Simulation summary

[r²SCAN] aluminum phosphide AlP (#216), 60° perfect dislocation, Burgers vector 1/2⟨110⟩, line along ⟨110⟩, glide plane (111), core structure: glide set, with a 5/7 ring and a single period, dipole array with cores 19 Å apart (remark: not checked against measurements): smallest Al-P bond distance at the Al core = 2.29 Å, longest Al–P bond length in the Al dislocation core = 2.55 Å, d(Al-Al) at the Al core = 2.52 Å